Computed values

| Crystal | Case | Functional | Remark | ¹⁷O NMR quadrupolar coupling parameter C_Q [MHz] |
|---|---|---|---|---|
| InGaZnO$_{4}$ (amorphous, low density, 5.53 g/cm³) | O atom (bonded to 3 In at 2.08 to 2.13 Å), melt-quench model no. 8, without defects | r2SCAN with semicore states | such values missed their lab check; a learned potential made the glass | 3.86 |